First-principles data

Crystal & Method & Remark & E$_{th}$ (thermochemical, 0 K) [eV] \\
\hline
gas-phase dissociative ionization e⁻ + HfCpMe → HfMe⁺ + Cp + 2 e⁻ & CCSD(T)//ωB97X-D3(BJ) & not checked against measurements & 10.82 \\